According to r²SCAN+rVV10 with PBEsol's Born charges and ε∞, SrZrO3 in its perovskite form ((110) film at +2% biaxial strain, space group Pnma, pseudocubic axes a ≤ b, single domain at 0 K and fixed strain) (remark: not checked against measurements) has a permittivity between fields of ±1 MV/cm (normal to the film) of 33.6, a polarization induced by 1 MV/cm (normal to the film) of 2.89 μC/cm² and an energy density stored at 1 MV/cm (normal to the film) of 1.44 J/cm³. According to LDA, rutile TiO2 with 1 Ti replaced by B and 1 by Ta in a supercell of 8 formula units (lowest arrangement found, stress-free, space group P1, the ideal rutile cell's axes a ≤ b, single domain at 0 K and fixed strain) (remark: the same calculation in r2SCAN+rVV10 missed its lab check; the cell is polar, so this may be a frozen ferroelectric's response; undoped rutile TiO2 comes out much too soft) has a permittivity between fields of ±1 MV/cm (along b) of 111, a polarization induced by 1 MV/cm (along b, in the stiffer sense) of 8.18 μC/cm², an energy density stored at 1 MV/cm (along b, in the stiffer sense) of 3.76 J/cm³, a polarization induced by 1 MV/cm (along b, in the softer sense) of 11.24 μC/cm² and an energy density stored at 1 MV/cm (along b, in the softer sense) of 5.44 J/cm³. According to PBEsol, TiO2:Y (rutile, 4 Y_Ti + 2 V_O in 8 f.u.) (lowest arrangement found, stress-free, space group P1, the ideal rutile cell's axes a ≤ b, single domain at 0 K and fixed strain) (remark: the same calculation in r2SCAN+rVV10 missed its lab check; the rutile cell is probably only metastable; undoped rutile TiO2 comes out much too soft) has a permittivity between fields of ±1 MV/cm (along c) of 19.8, a polarization induced by 1 MV/cm (along c) of 1.67 μC/cm² and an energy density stored at 1 MV/cm (along c) of 0.83 J/cm³. At the PBEsol level, Ruddlesden-Popper-type Ca2ZrO4 ((001) film at -2% biaxial strain, space group Pbca, the ideal Ruddlesden-Popper cell's axes a ≤ b, single domain at 0 K and fixed strain) (remark: not checked against measurements) shows a permittivity between fields of ±1 MV/cm (normal to the film) of 16.7, a polarization induced by 1 MV/cm (normal to the film) of 1.39 μC/cm² and an energy density stored at 1 MV/cm (normal to the film) of 0.69 J/cm³. At the LDA level, rutile TiO2 with 4 Ti replaced by Sc and 4 by Sb in a supercell of 8 formula units (lowest arrangement found, stress-free, space group Cmmm, the ideal rutile cell's axes a ≤ b, single domain at 0 K and fixed strain) (remark: the same calculation in r2SCAN+rVV10 missed its lab check; undoped rutile TiO2 comes out much too soft) shows a permittivity between fields of ±1 MV/cm (along c) of 15.0, a polarization induced by 1 MV/cm (along c) of 1.24 μC/cm² and an energy density stored at 1 MV/cm (along c) of 0.62 J/cm³. At the r²SCAN+rVV10 with PBEsol's Born charges and ε∞ level, perovskite SrSnO3 ((001) film at -1% biaxial strain, space group P21/m, pseudocubic axes a ≤ b, single domain at 0 K and fixed strain) (remark: not checked against measurements) shows a permittivity between fields of ±1 MV/cm (normal to the film) of 16.4, a polarization induced by 1 MV/cm (normal to the film) of 1.36 μC/cm² and an energy density stored at 1 MV/cm (normal to the film) of 0.68 J/cm³. At the r²SCAN+rVV10 with PBEsol's Born charges and ε∞ level, rutile TiO2 ((101) film strained 50% of the way to the lattice of RhO2, space group P21/c, the ideal rutile cell's axes, single domain at 0 K and fixed strain) (remark: this method missed its lab check; undoped rutile TiO2 comes out much too soft) shows a permittivity between fields of ±1 MV/cm (normal to the film) of 258, a polarization induced by 1 MV/cm (normal to the film) of 22.77 μC/cm² and an energy density stored at 1 MV/cm (normal to the film) of 9.98 J/cm³. According to LDA, Lu-doped rutile TiO2 with 1 Lu replacing Ti and 1 interstitial H per 8 formula units (lowest arrangement found, stress-free, space group P1, the ideal rutile cell's axes a ≤ b, single domain at 0 K and fixed strain) (remark: the same calculation in r2SCAN+rVV10 missed its lab check; undoped rutile TiO2 comes out much too soft) has a permittivity between fields of ±1 MV/cm (along c) of 81.1, a polarization induced by 1 MV/cm (along c, in the stiffer sense) of 7.02 μC/cm², an energy density stored at 1 MV/cm (along c, in the stiffer sense) of 3.48 J/cm³, a polarization induced by 1 MV/cm (along c, in the softer sense) of 7.16 μC/cm² and an energy density stored at 1 MV/cm (along c, in the softer sense) of 3.58 J/cm³. At the r²SCAN+rVV10 with PBEsol's Born charges and ε∞ level, anatase TiO2 with 1 Ba for Ti and 1 O vacancy in 12 formula units (lowest arrangement found, stress-free, space group P1, the ideal anatase cell's axes a ≤ b, single domain at 0 K and fixed strain) (remark: this method missed its lab check; the anatase cell is partly reconstructed) shows a permittivity between fields of ±1 MV/cm (along b) of 44.5, a polarization induced by 1 MV/cm (along b, in the stiffer sense) of 3.71 μC/cm², an energy density stored at 1 MV/cm (along b, in the stiffer sense) of 1.84 J/cm³, a polarization induced by 1 MV/cm (along b, in the softer sense) of 3.99 μC/cm² and an energy density stored at 1 MV/cm (along b, in the softer sense) of 2.01 J/cm³. At the LDA level, CaTiO3 in its perovskite form ((110) film at 0% biaxial strain, space group P-1, pseudocubic axes a ≤ b, single domain at 0 K and fixed strain) (remark: the same calculation in r2SCAN+rVV10 missed its lab check; r2SCAN+rVV10 overestimates undoped CaTiO3's permittivity) shows a permittivity between fields of ±1 MV/cm (normal to the film) of 149, a polarization induced by 1 MV/cm (normal to the film) of 13.12 μC/cm² and an energy density stored at 1 MV/cm (normal to the film) of 5.87 J/cm³. According to PBEsol, anatase TiO2 ((101) film at -1% biaxial strain, space group C2/m, the ideal anatase cell's axes, single domain at 0 K and fixed strain) (remark: the same calculation in r2SCAN+rVV10 missed its lab check) has a permittivity between fields of ±1 MV/cm (normal to the film) of 64.4, a polarization induced by 1 MV/cm (normal to the film) of 5.62 μC/cm² and an energy density stored at 1 MV/cm (normal to the film) of 2.78 J/cm³. According to r²SCAN+rVV10 with PBEsol's Born charges and ε∞, NaTaO3 in its perovskite form ((001) film at +1% biaxial strain, space group P21/m, pseudocubic axes a ≤ b, single domain at 0 K and fixed strain) (remark: this method missed its lab check; the soft mode is very sensitive to the pseudopotentials) has a permittivity between fields of ±1 MV/cm (normal to the film) of 86.7, a polarization induced by 1 MV/cm (normal to the film) of 7.58 μC/cm² and an energy density stored at 1 MV/cm (normal to the film) of 3.64 J/cm³. At the PBEsol level, rutile TiO2 with 1 Ti replaced by La and 1 by Ta in a supercell of 16 formula units (lowest arrangement found, stress-free, space group P1, the ideal rutile cell's axes a ≤ b, single domain at 0 K and fixed strain) (remark: the same calculation in r2SCAN+rVV10 missed its lab check; the rutile cell is partly reconstructed; the rutile cell can't hold a distortion that may lower it; the cell is polar, so this may be a frozen ferroelectric's response; undoped rutile TiO2 comes out much too soft) shows a permittivity between fields of ±1 MV/cm (along c) of 195, a polarization induced by 1 MV/cm (along c, in the stiffer sense) of 15.49 μC/cm², an energy density stored at 1 MV/cm (along c, in the stiffer sense) of 7.45 J/cm³, a polarization induced by 1 MV/cm (along c, in the softer sense) of 18.82 μC/cm² and an energy density stored at 1 MV/cm (along c, in the softer sense) of 9.52 J/cm³. At the PBEsol level, a rocksalt MgO/BeO (001) superlattice (5 and 1 cation planes in turn, stress-free, space group P21, pseudocubic axes a ≤ b, single domain at 0 K and fixed strain) (remark: not checked against measurements; functionals give different space groups; r2SCAN+rVV10 misses the rise in permittivity seen in real (Be,Mg)O films) shows a permittivity between fields of ±1 MV/cm (normal to the layers) of 15.1, a polarization induced by 1 MV/cm (normal to the layers) of 1.25 μC/cm² and an energy density stored at 1 MV/cm (normal to the layers) of 0.63 J/cm³. At the r²SCAN+rVV10 with PBEsol's Born charges and ε∞ level, a perovskite CaTiO3 supercell of 8 formula units with 1 Ti replaced by Ga and another 1 by Nb (lowest arrangement found, stress-free, space group P1, pseudocubic axes a ≤ b ≤ c, single domain at 0 K and fixed strain) (remark: this method missed its lab check; functionals disagree on how polar it is; the cell is polar, so this may be a frozen ferroelectric's response; r2SCAN+rVV10 overestimates undoped CaTiO3's permittivity) shows a permittivity between fields of ±1 MV/cm (along b) of 149, a polarization induced by 1 MV/cm (along b, in the stiffer sense) of 11.80 μC/cm², an energy density stored at 1 MV/cm (along b, in the stiffer sense) of 4.47 J/cm³, a polarization induced by 1 MV/cm (along b, in the softer sense) of 14.38 μC/cm² and an energy density stored at 1 MV/cm (along b, in the softer sense) of 4.85 J/cm³. At the PBEsol level, anatase TiO2 co-doped with 1 La and 1 P on Ti sites per 8 formula units (lowest arrangement found, stress-free, space group P1, the ideal anatase cell's axes a ≤ b, single domain at 0 K and fixed strain) (remark: the same calculation in r2SCAN+rVV10 missed its lab check; the anatase cell is probably only metastable; the anatase cell is partly reconstructed) shows a permittivity between fields of ±1 MV/cm (along a) of 27.2, a polarization induced by 1 MV/cm (along a, in the stiffer sense) of 2.24 μC/cm², an energy density stored at 1 MV/cm (along a, in the stiffer sense) of 1.11 J/cm³, a polarization induced by 1 MV/cm (along a, in the softer sense) of 2.39 μC/cm² and an energy density stored at 1 MV/cm (along a, in the softer sense) of 1.21 J/cm³. According to PBEsol, anatase TiO2 co-doped with 1 Al and 1 Ta on Ti sites per 8 formula units (lowest arrangement found, stress-free, space group P-42m, the ideal anatase cell's axes a ≤ b, single domain at 0 K and fixed strain) (remark: the same calculation in r2SCAN+rVV10 missed its lab check) has a permittivity between fields of ±1 MV/cm (along b) of 46.7, a polarization induced by 1 MV/cm (along b) of 4.05 μC/cm² and an energy density stored at 1 MV/cm (along b) of 2.01 J/cm³. At the PBEsol level, a (111) superlattice composed of the perovskites SrTiO3 and CaTiO3 (1 and 3 cation planes in turn, stress-free, space group P21, pseudocubic axes a ≤ b ≤ c, single domain at 0 K and fixed strain) (remark: the same calculation in r2SCAN+rVV10 missed its lab check; functionals disagree on how polar it is; the cell is polar, so this may be a frozen ferroelectric's response; omits the quantum motion that keeps real SrTiO3 non-polar) shows a permittivity between fields of ±1 MV/cm (normal to the layers) of 260, a polarization induced by 1 MV/cm (normal to the layers) of 22.93 μC/cm² and an energy density stored at 1 MV/cm (normal to the layers) of 8.08 J/cm³. At the LDA level, a (110) superlattice composed of the perovskites SrTiO3 and CaTiO3 (1 and 1 cation planes in turn, stress-free, space group P42mc, pseudocubic axes a ≤ b, single domain at 0 K and fixed strain) (remark: the same calculation in r2SCAN+rVV10 missed its lab check; the cell is polar, so this may be a frozen ferroelectric's response; omits the quantum motion that keeps real SrTiO3 non-polar) shows a permittivity between fields of ±1 MV/cm (normal to the layers) of 117, a polarization induced by 1 MV/cm (normal to the layers) of 10.26 μC/cm² and an energy density stored at 1 MV/cm (normal to the layers) of 4.95 J/cm³. According to r²SCAN+rVV10 with PBEsol's Born charges and ε∞, anatase TiO2 with 1 Sc for Ti and 1 V for Ti in 16 formula units (lowest arrangement found, stress-free, space group P1, the ideal anatase cell's axes a ≤ b, single domain at 0 K and fixed strain) (remark: this method missed its lab check; the cell is polar, so this may be a frozen ferroelectric's response) has a permittivity between fields of ±1 MV/cm (along a) of 58.1, a polarization induced by 1 MV/cm (along a, in the stiffer sense) of 5.05 μC/cm², an energy density stored at 1 MV/cm (along a, in the stiffer sense) of 2.47 J/cm³, a polarization induced by 1 MV/cm (along a, in the softer sense) of 5.07 μC/cm² and an energy density stored at 1 MV/cm (along a, in the softer sense) of 2.49 J/cm³. According to PBEsol, rock-salt MgO with 2 Be for Mg in 16 formula units (one quasi-random cell, (001) film clamped to the lattice of TiN, space group P1, pseudocubic axes a ≤ b, single domain at 0 K and fixed strain) (remark: not checked against measurements; r2SCAN+rVV10 misses the rise in permittivity seen in real (Be,Mg)O films) has a permittivity between fields of ±1 MV/cm (normal to the film) of 9.83, a polarization induced by 1 MV/cm (normal to the film, in the stiffer sense) of 0.78 μC/cm² and an energy density stored at 1 MV/cm (normal to the film, in the stiffer sense) of 0.39 J/cm³. At the r²SCAN+rVV10 with PBEsol's Born charges and ε∞ level, SrTiO3 in its perovskite form ((110) film at +1% biaxial strain, space group Cc, pseudocubic axes a ≤ b, single domain at 0 K and fixed strain) (remark: this method missed its lab check; seems to include a switch that may be irreversible; the cell is polar, so this may be a frozen ferroelectric's response; its symmetry isn't settled; omits the quantum motion that keeps real SrTiO3 non-polar) shows a permittivity between fields of ±1 MV/cm (normal to the film) of 261, a polarization induced by 1 MV/cm (normal to the film, in the stiffer sense) of 14.22 μC/cm² and an energy density stored at 1 MV/cm (normal to the film, in the stiffer sense) of 5.30 J/cm³. At the LDA level, a (001) superlattice of rutile TiO2 and SiO2 (2 and 2 cation planes in turn, stress-free, space group P-421m, the ideal rutile cell's axes a ≤ b, single domain at 0 K and fixed strain) (remark: the same calculation in r2SCAN+rVV10 missed its lab check; functionals disagree on whether it's polar; undoped rutile TiO2 comes out much too soft) shows a permittivity between fields of ±1 MV/cm (normal to the layers) of 26.2, a polarization induced by 1 MV/cm (normal to the layers) of 2.23 μC/cm² and an energy density stored at 1 MV/cm (normal to the layers) of 1.11 J/cm³. According to PBEsol, a (111) superlattice composed of the perovskites SrTiO3 and SrHfO3 (2 and 2 cation planes in turn, stress-free, space group Pc, pseudocubic axes a ≤ b ≤ c, single domain at 0 K and fixed strain) (remark: the same calculation in r2SCAN+rVV10 missed its lab check; omits the quantum motion that keeps real SrTiO3 non-polar) has a permittivity between fields of ±1 MV/cm (normal to the layers) of 69.5, a polarization induced by 1 MV/cm (normal to the layers, in the stiffer sense) of 6.05 μC/cm², an energy density stored at 1 MV/cm (normal to the layers, in the stiffer sense) of 3.01 J/cm³, a polarization induced by 1 MV/cm (normal to the layers, in the softer sense) of 6.08 μC/cm² and an energy density stored at 1 MV/cm (normal to the layers, in the softer sense) of 3.01 J/cm³.